Simulation summary

Compound; Symmetry; Functional; Remark; Result; experiment
LiNiO2; C2/m; r2SCAN+U; -; "maximum atomic magnetic moment μ_max 1.66 Bohr magnetons; J_s 0.35 T; energy gain of the FM state over the most stable alternative spin configuration 2 meV per magnetic atom"; -
Fe7Al; Im-3m; r²SCAN; -; "maximum atomic magnetic moment μ_max 2.75 Bohr magnetons; J_s 2.19 T; absolute spin polarisation at the Fermi level 18 %"; -
CrTiO3; P-1; r2SCAN+U; -; "maximum atomic magnetic moment μ_max 2.46 Bohr magnetons; J_s 0.00 T"; -
KVOF3; Pc; r2SCAN+rVV10; -; "maximum atomic magnetic moment μ_max 0.72 Bohr magnetons; J_s 0.00 T; energy gain of the FM state over the most stable alternative spin configuration -4 meV per magnetic atom"; -
Mn2Ni4CuAl; I4/mmm; r²SCAN; -; "maximum atomic magnetic moment μ_max 3.65 Bohr magnetons; J_s 1.22 T; absolute spin polarisation at the Fermi level 14 %; energy gain of the FM state over the most stable alternative spin configuration 58.2 meV per magnetic atom"; -
Ca2PdWO6; P2_1/c; r²SCAN; -; "maximum atomic magnetic moment μ_max 1.22 Bohr magnetons; J_s 0.00 T; energy gain of the FM state over the most stable alternative spin configuration -68 meV per magnetic atom"; -
GdReOs; Cmcm; r²SCAN; -; "maximum atomic magnetic moment μ_max 7.09 Bohr magnetons; J_s 1.46 T; absolute spin polarisation at the Fermi level 3 %; energy gain of the FM state over the most stable alternative spin configuration 13 meV per magnetic atom"; -
VMoAs2; P6_3/mmc; r²SCAN; -; "maximum atomic magnetic moment μ_max 1.58 Bohr magnetons; J_s 0.00 T; absolute spin polarisation at the Fermi level 0.0 %; energy gain of the FM state over the most stable alternative spin configuration -115 meV per magnetic atom"; -
NaCa4Sb3; I4/mcm; GGA-PBE; -; "maximum atomic magnetic moment μ_max 0.05 Bohr magnetons; J_s 0.04 T; absolute spin polarisation at the Fermi level 17 %; energy gain of the FM state over the most stable alternative spin configuration 3.9 meV per magnetic atom"; -
KCoPdF6; P1; r2SCAN+U; -; "maximum atomic magnetic moment μ_max 2.54 Bohr magnetons; J_s 0.00 T"; -
BaCuFeO3; C2/c; r²SCAN; the magnetic order is undecided; "maximum atomic magnetic moment μ_max 2.47 Bohr magnetons; J_s 0.00 T; energy gain of the FM state over the most stable alternative spin configuration -0.9 meV per magnetic atom"; -
Fe2Co; P-3m1; r²SCAN; -; "maximum atomic magnetic moment μ_max 2.84 Bohr magnetons; J_s 2.48 T; absolute spin polarisation at the Fermi level 26 %; energy gain of the FM state over the most stable alternative spin configuration 270 meV per magnetic atom"; Fe2Co (phase not stated): saturation magnetisation = 2.43 T (298 K, saturation induction, approximate composition)
K2LiFeCl6; P2_1/c; r2SCAN+U+rVV10; -; "maximum atomic magnetic moment μ_max 3.97 Bohr magnetons; J_s 0.00 T; energy gain of the FM state over the most stable alternative spin configuration -119 meV per magnetic atom"; -
MnNbBr6; P-31m; r2SCAN+U+rVV10; the magnetic order is undecided; "maximum atomic magnetic moment μ_max 4.48 Bohr magnetons; J_s 0.20 T; energy gain of the FM state over the most stable alternative spin configuration 0.0 meV per magnetic atom"; -
BaCrCl4; I4/mcm; r2SCAN+U; -; "maximum atomic magnetic moment μ_max 3.44 Bohr magnetons; J_s 0.00 T; energy gain of the FM state over the most stable alternative spin configuration -5 meV per magnetic atom"; -
Tm2YbCO2; P-3m1; r²SCAN; "4f moments left out; the magnetic order is undecided"; "maximum atomic magnetic moment μ_max 0.11 Bohr magnetons; J_s 0.01 T; absolute spin polarisation at the Fermi level 80 %; energy gain of the FM state over the most stable alternative spin configuration 0.0 meV per magnetic atom"; -